Simulation summary

Compound  Space group  Theory  Result
alpha-ZrI2  P21/m  r2SCAN+rVV10  Zr 4d PDOS per atom integrated over occupied states 3.2; VBM-referenced center of mass of the occupied Zr 4d partial DOS -2.24 eV; I 5p PDOS per atom integrated over occupied states 5.2; VBM-referenced center of mass of the occupied I 5p partial DOS -4.18 eV
ordered NaBr0.2Cl0.8  #166  r2SCAN meta-GGA  cell volume per atom 23 Å3/atom
NdMn2Ge2  #139  r2SCAN meta-GGA  ⟨V_Bader⟩(Nd) 20.4 Å3; ⟨V_Bader⟩(Mn) 14.4 Å3; ⟨V_Bader⟩(Ge) 22.9 Å3
K2ZnSe2  #72  r2SCAN+rVV10  principal component of the electric field gradient at the potassium site -1.09 ×10²¹ V/m²; potassium electric field gradient (EFG) asymmetry parameter 0.71; abs(CQ) for K 1.59 MHz; position of the highest-frequency peak in the potassium NQR spectrum 0.860 MHz; principal component of the electric field gradient at the zinc site -0.81 ×10²¹ V/m²; zinc electric field gradient (EFG) asymmetry parameter 0.69